{"formula": "LuSSb", "sg": "I4/mmm, #139", "xc": "mBEEF", "volume [A^3/atom]": 22.4}